Computed values

Within DFT (r2SCAN), orthorhombic Pd5Sb in Cmmm is found to have a mean interband ε2 from 800 to 2500 nm of 45.